DFT results

Task: estimate the r2SCAN+D3(BJ)-ATM result for I(Se) (site 2 of 2) in zirconium diselenide [No. 194] (substituted fraction x = 1/24).
Answer: energy of substitution -0.03 eV

Task: estimate the r²SCAN result for Ag substituting for Sr in SrWO4 [C2/c] (1 in 4).
Answer: energy of substitution 8.89 eV

Task: estimate the r²SCAN result for W substituting for Ru in RuN2 [Pnnm] (1 in 8).
Answer: energy of substitution -0.45 eV

Task: estimate the BEEF-vdW result for Br(S) (site 1 of 3) in HfSn2S6 (hafnium tin sulfide) [No. 164] (substituted fraction x = 1/24).
Answer: energy of substitution 0.04 eV

Task: estimate the r²SCAN result for Au substituting for In in zinc-blende InSb [F-43m] (1 in 16).
Answer: energy of substitution 1.38 eV

Task: estimate the HSE06 result for Ta(Ni) in dinickel boride [No. 140] (substituted fraction x = 1/16) (remark: doubtful: it includes the strain energy of another functional's geometry).
Answer: energy of substitution -0.48 eV

Q: What does PBEsol give for Mo(In) in chalcopyrite silver indium diselenide [No. 122] (substituted fraction x = 1/8)?
A: The energy of substitution is 2.36 eV.

Task: estimate the OFR2 result for Al(Sn) in YRh2Sn intermetallic [No. 139] (substituted fraction x = 1/8) (remark: doubtful: it includes the strain energy of another functional's geometry).
Answer: energy of substitution -0.25 eV